{"formula": "rhombohedral Cs6OBr4", "sg": "R-3c, #167", "case": "-2.25% biaxial strain parallel to (10-10)", "xc": "SCAN", "remark": "doubtful", "direction-averaged hole mass mh (harmonic mean) [mₑ]": 7.263}
{"formula": "orthorhombic Cd2Hg2Cl3I5", "sg": "Pmm2, #25", "case": "+1% biaxial strain parallel to (001)", "xc": "PBE+D3(BJ)", "direction-averaged hole mass mh (harmonic mean) [mₑ]": 0.816, "total energy per atom referenced to zero strain [meV atom⁻¹]": 0.339, "average in-plane stress (σxx + σyy)/2 (tensile > 0) [GPa]": 0.151}
{"formula": "trigonal barium magnesium niobium oxide (Ba3MgNb2O9)", "sg": "P-3m1, #164", "case": "-3.6% uniaxial strain parallel to [0001]", "xc": "GGA-PBEsol", "direction-averaged hole mass mh (harmonic mean) [mₑ]": 1.261, "total energy per atom referenced to zero strain [meV atom⁻¹]": 14.25, "σ_uniaxial (tensile > 0) [GPa]": -9.383}
{"formula": "LaTaO4", "sg": "P2/c", "case": "-1% uniaxial strain along [001]", "xc": "GGA-PBEsol", "direction-averaged hole mass mh (harmonic mean) [mₑ]": 1.808, "total energy per atom referenced to zero strain [meV atom⁻¹]": 0.808, "σ_uniaxial (tensile > 0) [GPa]": -1.835}
{"formula": "cubic caesium bismuthide (Cs3Bi)", "sg": "Fm-3m, #225", "case": "fixed Cs3Sb cell", "xc": "mBJ", "direction-averaged hole mass mh (harmonic mean) [mₑ]": 0.870}
{"formula": "monoclinic tantalum niobium oxide (TaNbO5)", "sg": "Pm, #6", "case": "+2% uniaxial strain parallel to [001]", "xc": "GGA-PBE", "direction-averaged hole mass mh (harmonic mean) [mₑ]": 1.935}
{"formula": "tetragonal zinc tin oxide (ZnSnO2)", "sg": "P4mm, #99", "xc": "rev-vdW-DF2", "remark": "doubtful", "direction-averaged hole mass mh (harmonic mean) [mₑ]": 0.982}
{"formula": "defect chalcopyrite mercury selenogallate", "sg": "I-4, #82", "case": "-1% biaxial strain parallel to (110)", "xc": "r²SCAN", "direction-averaged hole mass mh (harmonic mean) [mₑ]": 0.291, "total energy per atom referenced to zero strain [meV atom⁻¹]": 1.399, "average in-plane stress (σxx + σyy)/2 (tensile > 0) [GPa]": -0.796}